orthorhombic ordered Cs0.2Rb0.8Br [Immm], potassium incorporated on the rubidium sublattice (site 2 of 2), on 1 of 12 sublattice sites | PET-OMat-S (machine-learned potential) | substitution energy: 0.05 eV
Ca2Ir4InGe3 [C222], Ni substituting for Ir (site 1 of 3), 1 in 12 | DFT-PBEsol | substitution energy: 0.44 eV
hexagonal Cs2Ni3S4 (cesium nickel sulfide) [P63/mmc], selenium incorporated on the sulfur sublattice (site 1 of 2), on 1 of 16 sublattice sites | SevenNet-0+D3(BJ) (machine-learned potential) | substitution energy: 0.36 eV
monoclinic tantalum tetratelluride (TaTe4) [C2/c], manganese incorporated on the tantalum sublattice, on 1 of 6 sublattice sites | MS-PBEl (remark: doubtful: it includes the strain energy of another functional's geometry) | substitution energy: 1.05 eV
Ca3Cu2Zn2P4 [P-3m1], Si substituting for P (3-fold site), 1 in 12 | SevenNet-0 (machine-learned potential) | substitution energy: 1.57 eV
orthorhombic Mg-Pd-Zn compound Mg5PdZn2 [Fmmm], gold incorporated on the palladium sublattice, on 1 of 8 sublattice sites | DFT (r2SCAN) | substitution energy: -0.13 eV
trigonal Ag-Cu-In compound Ag2Cu3In [P3m1], nickel incorporated on the silver sublattice (site 3 of 4), on 1 of 16 sublattice sites | hybrid DFT (HSE06) (remark: doubtful: it includes the strain energy of another functional's geometry) | substitution energy: 0.66 eV
monoclinic HfSn4Se10 (hafnium tin selenide) [C2/m], antimony incorporated on the selenium sublattice (site 4 of 5), on 1 of 20 sublattice sites | rVV10 (remark: doubtful: it relaxed to a cell whose proportions differ from the given one's by over 8%) | substitution energy: 0.94 eV
tetragonal ordered BaMg2In0.5Ga1.5 [P-4m2], lithium incorporated on the magnesium sublattice (site 2 of 3), on 1 of 16 sublattice sites | PET-OMAD-S (machine-learned potential) | substitution energy: 0.28 eV
ε-indium(II) selenide [P-6m2], silver incorporated on the indium sublattice (site 1 of 2), on 1 of 16 sublattice sites | DFT (LDA) (remark: doubtful: it includes the strain energy of another functional's geometry) | substitution energy: 1.70 eV
tetragonal Ag3CuIn4Te8 (silver copper indium telluride) [P-4], thallium incorporated on the indium sublattice (site 2 of 3), on 1 of 8 sublattice sites | DFT (r2SCAN) | substitution energy: 0.84 eV
tetragonal MnFeSi4 (manganese iron silicide) [P4/mmm], germanium incorporated on the silicon sublattice (next to 4 Mn and 1 Si), on 1 of 36 sublattice sites | DFT (r2SCAN) | substitution energy: 0.53 eV
Y8Ge5Sn [I-4], Sb substituting for Ge (site 1 of 2), 1 in 10 | DFT (r2SCAN) | substitution energy: -0.32 eV
rhombohedral CaNiO3 (calcium nickel oxide) [R-3c], sodium incorporated on the calcium sublattice, on 1 of 8 sublattice sites | hybrid DFT (HSE06) (remark: doubtful: it includes the strain energy of another functional's geometry) | substitution energy: 5.84 eV
orthorhombic perovskite potassium metaniobate, sodium incorporated on the potassium sublattice, on 1 of 6 sublattice sites | DFT (r2SCAN) | substitution energy: 0.32 eV
cubic Fe-Al compound Fe5Al8 [I-43m], palladium incorporated on the iron sublattice (12-fold site), on 1 of 10 sublattice sites | hybrid DFT (HSE06) (remark: doubtful) | substitution energy: -1.22 eV